{"formula": "h-BN", "case": "pair made of a Be dopant on a B site and a Be dopant on a B site, at the measured lattice, charge 0, spin 1, about C1 symmetry, nucleus: B with 3 N at 1.42 to 1.44 Å, 1.42 Å from the atom with the most spin", "xc": "HSE", "remark": "in a test radical the isotropic part was over 25% off the all-electron value", "principal ¹¹B hyperfine coupling constant of smallest magnitude [MHz]": -7.49, "intermediate-magnitude principal value of the ¹¹B hyperfine tensor [MHz]": -13.0, "largest-magnitude principal value of A(¹¹B) [MHz]": -13.4, "core polarisation term of the ¹¹B isotropic HFCC [MHz]": 0.65}
{"formula": "4H-SiC", "case": "pair made of a B dopant on a Si site and a Mg dopant on a Si site, 4H polytype, charge +1, spin 1, on the quasi-cubic site of Si and the quasi-cubic site of Si, about C1 symmetry, nucleus: B with 4 C at 1.62 to 1.82 Å, part of the defect, 3.62 Å from the atom with the most spin", "xc": "HSE", "remark": "in a test radical the isotropic part was over 25% off the all-electron value", "principal ¹¹B hyperfine coupling constant of smallest magnitude [MHz]": -0.33, "intermediate-magnitude principal value of the ¹¹B hyperfine tensor [MHz]": -0.69, "largest-magnitude principal value of A(¹¹B) [MHz]": -0.85, "core polarisation term of the ¹¹B isotropic HFCC [MHz]": -0.02}